DFT results

We ran r2SCAN+rVV10 on the NbOI₂-type NbOFCl monolayer with Cl-bridged metal dimers (Cl and F alternating on the bridges) (uniform polarization reversal at fixed lattice, s is the path length over all atoms) (remark: not checked against measurements) and found that its metal polar displacement along the M–O chain axis at s = 0.04 Å is 0.10 Å, its metal polar displacement along the M–O chain axis at s = 0.08 Å is 0.08 Å, its metal polar displacement along the M–O chain axis at s = 0.12 Å is 0.06 Å, its metal polar displacement along the M–O chain axis at s = 0.2 Å is 0.01 Å and its metal polar displacement along the M–O chain axis at s = 0.26 Å is 0.00 Å.